Computed values

r2SCAN+rVV10//rev-vdW-DF2 run on reaction TaN* → Ta* + N* on N-terminated ε-TaN(10-11) (remark: this method puts whole depositions too far uphill) finished: ΔEr (each adsorbed species calculated separately) = 1.41 eV
RPBE//rev-vdW-DF2 run on the reaction Al(Me-amd)Cl2* → AlCl2* + Me-amd* on Al/Ni-terminated NiAl(110), Me-amd: N,N'-dimethylacetamidinate (remark: this method puts whole depositions too far uphill) finished: ΔEr (each adsorbed species calculated separately) = 0.18 eV
rev-vdW-DF2 run on COH* → OH* + C* on Al/Ir-terminated IrAl(110) (remark: not checked against measurements) finished: ΔEr (each adsorbed species calculated separately) = 0.41 eV
RPBE//rev-vdW-DF2 run on dissociation of adsorbed P2 into 2 adsorbed P atoms on Ni/Si-terminated NiSi(111) (remark: not checked against measurements) finished: ΔEr (each adsorbed species calculated separately) = -0.58 eV
rev-vdW-DF2 run on the reaction Rh(EtCp)(CO)2* → Rh(CO)2* + (EtCp)* on Rh(111) (remark: this method puts whole depositions too far uphill) finished: ΔEr (each adsorbed species calculated separately) = -0.74 eV
r2SCAN+rVV10 run on Cl-covered Cu(100) (1.0 Cl atoms per nm² on the terrace), etch step *Cu + *Cl → CuCl(g) (the Cu is an adatom, and takes Cl from the terrace), periodic surface cell, 1.01 nm² in area (remark: not checked against measurements) finished: net reaction energy after product desorption = 3.40 eV, reaction energy excluding product desorption = 0.15 eV, desorption energy of the volatile product = 3.25 eV
r2SCAN+rVV10//rev-vdW-DF2 run on surface reaction CH3CHC_ads → CH2CHC_ads + H_ads on single-crystal Ir(211) (remark: not checked against measurements) finished: ΔEr (each adsorbed species calculated separately) = -0.70 eV
r2SCAN+rVV10 run on a-WO3 with 4.1 OH/nm² (W native oxide model), reaction O-H* + HfCp2Me2 → O-Hf(C5H5)2Me* + CH4 (HfCp2Me2 = bis(cyclopentadienyl)dimethylhafnium), 1.46 nm² of surface per supercell (remark: not checked against measurements; one patch of a glass that a learned potential made) finished: adsorbed-product state energy with respect to the isolated reactants = -3.12 eV, reaction energy including product desorption, relative to the separated reactants = -2.88 eV, E_des of the gaseous product = 0.24 eV
HSE06-D3(BJ)//r2SCAN+rVV10 run on a-Ta2O5 slab with 4.7 surface OH per nm², reaction O-H* + Ru(dmbd)(CO)3 → O-Ru(CO)3(dmbd·H)* (Ru(dmbd)(CO)3 = tricarbonyl(2,3-dimethylbutadiene)ruthenium), 1.27 nm² of surface per supercell (remark: not checked against measurements; one patch of a glass that a learned potential made; the slab has a lower form) finished: reaction energy before product desorption, relative to the separated reactants, with the surface annealed = -1.25 eV
rev-vdW-DF2//r2SCAN+rVV10 run on a-HfO2 slab with 6.7 surface OH per nm², reaction [C5H7O2]* + HfCp2Me2 → Me* + [C5H7O2]Hf(C5H5)2Me* (HfCp2Me2 = bis(cyclopentadienyl)dimethylhafnium) at a full inhibitor layer of acetylacetone (enol) (bound by Hacac + OH* → C5H7O2* + H2O; 3.3 per nm²), 1.19 nm² of surface per supercell (remark: not checked against measurements; a product has no bond to the surface, and might desorb; one patch of a glass that a learned potential made) finished: adsorbed-product state energy with respect to the isolated reactants = -0.04 eV
rev-vdW-DF2//r2SCAN+rVV10 run on otherwise clean Ge(001)-2×1, reaction GeH2* → Ge* + H2(g) (elimination from an adsorbed fragment; the group's H leaves with one of its own H atoms) bridging neighbouring atoms of two dimers in one row (Ge and Ge), 2.56 nm² cell (remark: not checked against measurements; other bonds change too; the surface rearranged as it relaxed) finished: reaction energy including product desorption = 0.22 eV, surface reaction energy excluding product desorption = 0.86 eV
RPBE//r2SCAN+rVV10 run on dimer-reconstructed Si(100)-(2×1) surface with each dimer atom capped by one F, etch step (*Ge)SiF3 + F(g) → *Ge• + SiF4(g) (F• breaking the last Si-Ge back bond, from the Si side; once the site has reacted with 2 F2; Ge in place of three of the site's Si neighbours), periodic surface cell, 1.18 nm² in area (remark: not checked against measurements) finished: reaction energy at infinite separation of both reactants and products = -5.19 eV, final-state energy before desorption, relative to the separated reactants = -4.91 eV, desorption energy of the volatile product = -0.27 eV
HSE06-D3(BJ)//r2SCAN+rVV10 run on a-SiO2 slab with 4.1 surface OH per nm², reaction O-H* + HfI4 → O-HfI3* + HI at a full inhibitor layer of butylphosphonic acid (bound by BuPO3H2 + OH* → PC4H10O3* + H2O; 3.4 per nm²), less one molecule per cell,, 1.45 nm² of surface per supercell (remark: not checked against measurements; one patch of a glass that a learned potential made; the slab has a lower form) finished: adsorbed-product state energy with respect to the isolated reactants = -1.08 eV
optB88-vdW//rev-vdW-DF2 run on the reaction SiHCl3* → SiHCl2* + Cl* on Si-terminated Mo5Si3(110) (remark: not checked against measurements) finished: ΔEr (each adsorbed species calculated separately) = -1.91 eV
optB88-vdW//rev-vdW-DF2 run on cyclo[CH(SiH3)CHCHCHCH](a) → cyclo[CH(SiH2)CHCHCHCH](a) + H(a) step on a CoSi2(111) slab with Si termination (remark: not checked against measurements) finished: ΔEr (each adsorbed species calculated separately) = -0.52 eV
RPBE//rev-vdW-DF2 run on the reaction Si2H6* → SiH3SiH2* + H* on Mo(110) precovered with 10.7 Si per nm², 1.12 nm² cell (remark: not checked against measurements) finished: ΔEr (each adsorbed species calculated separately) = -1.00 eV
optB88-vdW//rev-vdW-DF2 run on decomposition of adsorbed SiH(CH3)2 to adsorbed SiHCH3 and adsorbed CH3 on the Ni(111) surface (remark: not checked against measurements) finished: ΔEr (each adsorbed species calculated separately) = 0.11 eV
rev-vdW-DF2 run on Al(CH3CH(CH2)CH3)2F → Al(CH3CH(CH2)CH3)2 + F (all species adsorbed, Al3Ti(110), Al termination) (remark: this method puts whole depositions too far uphill) finished: ΔEr (each adsorbed species calculated separately) = 0.35 eV
optB88-vdW//rev-vdW-DF2 run on surface reaction CHCOH_ads → CHCO_ads + H_ads on single-crystal Co(0001) (remark: not checked against measurements) finished: ΔEr (each adsorbed species calculated separately) = -0.27 eV
r2SCAN+rVV10//rev-vdW-DF2 run on Al(C2H5)F* → AlF* + C2H5* on Al-terminated RuAl(100) (remark: this method puts whole depositions too far uphill) finished: ΔEr (each adsorbed species calculated separately) = 0.71 eV
optB88-vdW//rev-vdW-DF2 run on reaction W(Cp)* → W(cyclo[CCHCHCHCH])* + H* on W(110) (remark: this method puts whole depositions too far uphill) finished: ΔEr (each adsorbed species calculated separately) = -0.18 eV
optB88-vdW//rev-vdW-DF2 run on the reaction CHNH2* → NH2* + CH* on Si-terminated ZrSi2(021) (axes c < a < b) (remark: not checked against measurements) finished: ΔEr (each adsorbed species calculated separately) = -1.47 eV
optB88-vdW//rev-vdW-DF2 run on SiCl3N(CH3)2* → N(CH3)2* + SiCl3* on Si-terminated NbSi2(10-12) (remark: not checked against measurements) finished: ΔEr (each adsorbed species calculated separately) = -0.81 eV
RPBE//r2SCAN+rVV10 run on otherwise clean GaAs(001)-β2(2×4) surface, reaction C2H5* → H* + C2H4(g) (β-hydride elimination; the group's β H atom goes to a surface As atom that is bonded to its site) at a threefold atom at the trench's edge and the dimer atom that it bears (Ga-C2H5 and bare As), slab model with a 2.55 nm² lateral cell (remark: not checked against measurements) finished: reaction energy including product desorption = 1.05 eV, surface reaction energy excluding product desorption = 1.16 eV, desorption energy of the gas-phase product = -0.11 eV